Simulation summary

amorphous InGaZnO_x (In/Ga/Zn molar ratio 1/1/4), metal with a share of the trapped electrons at an O vacancy holding one H (charge -1; with two electrons trapped on metals) by r2SCAN (remark: such values missed their lab check; a learned potential made the glass; most sites may ionize in a larger cell; some sites include a lasting rearrangement of the glass; most sites are probably less stable than at charge +1) → magnitude of the ⁶⁷Zn quadrupole coupling constant C_Q, averaged over 10 sites where the metal is Zn 25.9 MHz, 10-site minimum of the magnitude of C_Q = eQV_zz/h for Zn-67 where the atom in question is Zn 11.5 MHz, max abs(C_Q) of ⁶⁷Zn over 10 sites where the atom is Zn 43.6 MHz, 1σ dispersion in the magnitude of C_Q (e²qQ/h) for ⁶⁷Zn over 10 zinc sites 13.1 MHz, size of the quadrupole coupling C_Q of ⁶⁷Zn (mean over the 3 sites where it's bonded to 2 O) 40.4 MHz, size of the quadrupole coupling C_Q of ⁶⁷Zn (mean over the 6 sites where it's bonded to 3 O) 20.2 MHz
a-InGaZnO₄ at a low density of 5.53 g/cm³, metal with a share of the trapped electrons at interstitial H (charge -1; with two electrons trapped on metals) by r2SCAN (remark: such values missed their lab check; a learned potential made the glass; most sites may ionize in a larger cell; some sites include a lasting rearrangement of the glass; most sites are probably less stable than at charge +1) → magnitude of the ⁶⁷Zn quadrupole coupling constant C_Q, averaged over 8 sites where the metal is Zn 24.4 MHz, 8-site minimum of the magnitude of C_Q = eQV_zz/h for Zn-67 where the atom in question is Zn 19.3 MHz, max abs(C_Q) of ⁶⁷Zn over 8 sites where the atom is Zn 30.7 MHz, 1σ dispersion in the magnitude of C_Q (e²qQ/h) for ⁶⁷Zn over 8 zinc sites 4.9 MHz
a-InZnO (In:Zn = 1:5), nearest metal to an H on metal at an O vacancy holding one H (charge +1) by r2SCAN (remark: such values missed their lab check; a learned potential made the glass; some sites include a lasting rearrangement of the glass) → magnitude of the ⁶⁷Zn quadrupole coupling constant C_Q, averaged over 5 sites where the metal is Zn 15.2 MHz, 5-site minimum of the magnitude of C_Q = eQV_zz/h for Zn-67 where the atom in question is Zn 10.6 MHz, max abs(C_Q) of ⁶⁷Zn over 5 sites where the atom is Zn 18.7 MHz, 1σ dispersion in the magnitude of C_Q (e²qQ/h) for ⁶⁷Zn over 5 zinc sites 3.2 MHz
a-GaZnO (Ga:Zn = 1:2), metal with a share of the trapped electrons at an O vacancy holding one H (charge -1; with two electrons trapped on metals) by r2SCAN (remark: such values missed their lab check; a learned potential made the glass; some sites may ionize in a larger cell; some sites include a lasting rearrangement of the glass; most sites are probably less stable than at charge +1) → magnitude of the ⁶⁷Zn quadrupole coupling constant C_Q, averaged over 6 sites where the metal is Zn 22.9 MHz, 6-site minimum of the magnitude of C_Q = eQV_zz/h for Zn-67 where the atom in question is Zn 13.1 MHz, max abs(C_Q) of ⁶⁷Zn over 6 sites where the atom is Zn 43.8 MHz, 1σ dispersion in the magnitude of C_Q (e²qQ/h) for ⁶⁷Zn over 6 zinc sites 10.9 MHz